r2SCAN predicts that Hf3PTe3 [P2_1/m] has a shortest distance between two atoms of 2.530 Å. PBEsol predicts that MoInO4 [P2_1/c] has a shortest distance between two atoms of 1.889 Å. r2SCAN predicts that Nb2S [C2/m] has a shortest distance between two atoms of 2.497 Å. r2SCAN gives MgSc5Se6 [C2/m] a shortest distance between two atoms of 2.672 Å. r2SCAN gives Ti2W [P2_1/m] a shortest distance between two atoms of 2.681 Å. r2SCAN predicts that Ta3NbV [C2/m] has a shortest distance between two atoms of 2.634 Å. PBEsol gives La2PtSi2 [C2/m] a shortest distance between two atoms of 2.376 Å. r2SCAN gives Fe6Ga2Al [C2/m] a shortest distance between two atoms of 2.431 Å. HSE06 gives Bi2Te2Se [P21/m] a shortest distance between two atoms of 2.816 Å. r2SCAN gives Sc4NS [C2/m] a shortest distance between two atoms of 2.228 Å. r2SCAN gives Ca2RuSi2 [C2/m] a shortest distance between two atoms of 2.363 Å. r2SCAN gives Sc2Al3Ge2 [C2/m] a shortest distance between two atoms of 2.478 Å. r2SCAN predicts that PtPdTe2Se2 [Pc] has a shortest distance between two atoms of 2.575 Å. r2SCAN gives La3Ni7Cu2 [C2/m] a shortest distance between two atoms of 2.480 Å. r2SCAN gives SrAu3Si2 [C2/m] a shortest distance between two atoms of 2.385 Å. HSE06 predicts that MgCdZnTe3 [Cm] has a shortest distance between two atoms of 2.661 Å. r2SCAN predicts that Y2ZnSn [P2_1/m] has a shortest distance between two atoms of 2.756 Å. r2SCAN gives Au6Ag2In [C2/m] a shortest distance between two atoms of 2.854 Å. r2SCAN gives In3AsSb2 [C2/m] a shortest distance between two atoms of 2.481 Å. HSE06 gives ordered Cd0.25Zn0.75Te [Cm] a shortest distance between two atoms of 2.641 Å. PBEsol gives RbFeS2 [C2/c] a shortest distance between two atoms of 2.130 Å. HSE06 gives RbNaCdO2 [C2/c] a shortest distance between two atoms of 2.195 Å. HSE06 predicts that RbMgMnCl6 [C2] has a shortest distance between two atoms of 2.298 Å. r2SCAN predicts that CsAgS3 [C2/c] has a shortest distance between two atoms of 2.097 Å.